Simulation summary

Within GGA-PBEsol, the (100) surface of CaMn2Ge2 (I4/mmm) (5.9 Å film) is found to have a DOS near E_F (about ±0.2 eV) of 0.666 states/eV per atom, a spin polarization around the Fermi energy of -30.50 % and a maximum spin magnetic moment on a single atom of 2.838 Bohr magnetons. ordered NiGe0.5Si0.5 (010) (P21/m) (5.1 Å film) was studied in RPBE, where its DOS near E_F (about ±0.2 eV) equals 0.547 states/eV per atom. Within r²SCAN, the (110) surface of tetragonal SrC2 (I4/mmm) (11.6 Å film) is found to have an ionisation energy of 4.8 eV. Within GGA-PBE, a tantalum substitutional on titanium in FeB-type TiSi (6.25% Ta) is found to have a DOS near E_F (about ±0.4 eV) of 0.416 states/eV per atom. A two-dimensional structure of portlandite (CaH2O2) (2 layers) was studied in DFT-LDA, where its ionisation energy equals 4.9 eV. Mg2Sb3 (11-20) (P-3m1) (4.8 Å film) was studied in GGA-PBE, where its computed band-gap energy equals 0.0 eV. W2Mo2Te5Se3 (Cm) was studied in GGA-PBE (remark: doubtful: it includes the strain energy of another functional's geometry), where its ΔE_f equals -0.3 eV per atom. Within HSE06@PBE, SrCaTe2 (P4/mmm) is found to have a computed band-gap energy of 2.5 eV. Within HSE, ordered Sc0.625Al0.375N (P-6m2) is found to have a computed largest energy gap near the Fermi level of 2.487 eV and a computed E_gap (HOMO-LUMO) of 2.487 eV. The (11-20) surface of MgScGaO4 (R3m) (8.2 Å film) was studied in DFT-LDA (remark: doubtful: the cells may differ in a second way, such as a distortion that only some of them made, so their differences needn't come from the stated change), where its computed band-gap energy equals 3.0 eV. KFe2As2 (101) (I4/mmm) (3.6 Å film) was studied in r²SCAN, where its DOS near E_F (about ±0.2 eV) equals 0.519 states/eV per atom and its spin polarization around the Fermi energy equals -68.78 %. Within r²SCAN, Ga7AsSb6 (R3m) is found to have a ΔE_f of -0.2 eV per atom.